hydroxylated m-HfO$_2$($\bar{1}$11) surface with terminal OH, bridging OH and H$_2$O coverages of 2.3, 2.3 and 2.3 nm⁻², surface Hf atom (bonded to 8 O; 2.2 Å below the adsorbate-free surface's top heavy atom) beside reacted XeF2 (split into Xe (with no bond to the surface) and 2 × F (on Hf)), at a coverage of 0.76/nm² / r2SCAN ΔSCF on r2SCAN+rVV10 geometries (remark: its lab check passed, but had no case like this; other products may be lower; less sure for a transition metal in a compound) / Hf 4f7/2 BE shift from the substrate signal: 0.11 eV / Hf 4f7/2 CLS in the initial-state approximation, relative to the substrate peak: 0.03 eV / Hf 4f7/2 final-state shift vs. the substrate line: 0.08 eV